{"formula": "PtSi", "sg": "Pnma", "case": "free-standing 1.17 nm diameter [100] nanowire, 40 atoms per repeat, as Pt20Si20", "xc": "DFT-r2SCAN", "broken-bond fraction of the ideal bulk-truncated structure (bulk bonds ≤ 2.9 Å) [%]": 18, "proportion of under-coordinated atoms in the unrelaxed, as-cut geometry [%]": 55}